First-principles data

AgAu₃Al₄O₈ (space group Imm2, No. 44); revTPSS (remark: doubtful: it includes the strain energy of another functional's geometry); energy of mixing from AgAlO2 and AuAlO2 in the P63/mmc structure: -7.458 meV/atom